MACE-MPA-0 (machine-learned potential) run on La₃YO₆ (space group #8) finished: E_f = -3.6 eV atom⁻¹
r2SCAN meta-GGA run on ordered Hf₀.₅Zr₀.₅MoN₂ (space group #25), (001) biaxial strain, ε = +2% finished: longest N–X distance (X = first-shell neighbor) = 2.280 Å, εzz (z normal to the (001) plane) = -1.263 %